Crystal & System & Method & Remark & lg(r_net / s⁻¹) per site, competing pathways excluded, T = 150 °C & lg(r_net / s⁻¹) per site, competing pathways excluded, T = 250 °C & lg(r_net / s⁻¹) per site, competing pathways excluded, T = 350 °C & lg(r_net / s⁻¹) per site, competing pathways excluded, T = 450 °C \\
\hline
α-cristobalite SiO2(101) with 4.9 Si-H per nm² & reaction HfCl4 → HfCl3* + Cl* (opening one of the surface's Si-O bonds), 1.63 nm² cell, gas at 10 Pa & transition-state theory on optB88-vdW//r2SCAN+rVV10 & r2SCAN+rVV10 missed its lab check on sticking probabilities; the product can fall back, so it assumes a further step that takes 1 s; with estimated vibrations & -21.0 & -19.6 & -18.7 & -18.0 \\